Computed values

| Compound | Method | net magnetic moment μ [μB/atom] | observed |
|---|---|---|---|
| FeSi-type MnSi | DFT (LDA) | 0.39 | saturation moment per atom 0.2 μB (below Curie temperature) |